DFT results

compound & case & functional & remark & upper cutoff frequency for 50% of the cumulative phonon thermal conductivity [THz] & phonon mean-free-path threshold below which 50% of heat conduction occurs [nm] \\
\hline
bromellite (beryllium oxide) & lanthanum at the beryllium position, charge +1, no free-carrier scattering, 1e20 defects/cm³, 300 K, relaxation-time approximation & HSE06 (partly with r2SCAN force constants) + T-matrix and Boltzmann transport & the same calculation in r2SCAN missed its lab check on dopants that give free carriers; the defect's scattering is probably a little low & 10 & 32 \\